Calculated properties

1. ordered NaTa0.5Nb0.5O3 in #123, at 12 GPa: rSCAN ΔH relative to Pmm2 3.10 meV/atom
2. ordered BaZr0.5Ti0.5O3 in #225, at 6 GPa: rigid-ion Morse (force field) (remark: doubtful) ΔH relative to Pmm2 -22.46 meV/atom